Simulation summary

Formula & System & Functional & Calculated bandgap energy [eV] \\
\hline
lead selenide (PbSe) & 2D slab, +2% biaxial strain in its plane & PBEsol & 1.22 \\